DFT results

With MACE-MPA-0 (machine-learned potential), we obtain for ThNiAl (No. 189) a ΔEf of -0.61 eV/atom.
Calculations on Ga2B3N3As2 (No. 8) with PBEsol yield a ΔEf of -0.13 eV/atom.
Calculations on Y2GeAs (No. 63) with PBEsol yield a ΔEf of -1.27 eV/atom.
Calculations on HfPtZn (No. 63) with r2SCAN yield a ΔEf of -0.92 eV/atom.
With r2SCAN+D3(BJ)-ATM, we obtain for SrTcO3 (No. 12) a ΔEf of -2.31 eV/atom.
Calculations on Ir2ZnGa (No. 123) with r2SCAN+SOC yield a ΔEf of -0.36 eV/atom.
With PET-MAD-S 1.6 (machine-learned potential), we obtain for Hf5AlPb2 (No. 140) a ΔEf of -0.26 eV/atom.
With PET-MAD-S 1.6 (machine-learned potential), we obtain for Ag2Te3 (No. 71) a ΔEf of 0.03 eV/atom.
With PBEsol, we obtain for Cd2SPo (No. 122) a ΔEf of -0.37 eV/atom.
With r2SCAN, we obtain for BaPbI (R-3m) (remark: doubtful: it includes the strain energy of another functional's geometry) a ΔEf of -1.40 eV/atom.
With PBEsol, we obtain for Nb5TiC6 (No. 12) a ΔEf of -0.70 eV/atom.
With r2SCAN+rVV10, we obtain for ordered GaTe0.25Se0.25S0.5 (No. 8) (remark: doubtful: it includes the strain energy of another functional's geometry) a ΔEf of -0.63 eV/atom.